Simulation summary

the gas-phase dissociation ZnEt(SMe) → Zn(SMe) + C2H5; B2GP-PLYP-D3(BJ)//ωB97X-D3(BJ) (remark: not checked against measurements); BDE at 0 K 2.77 eV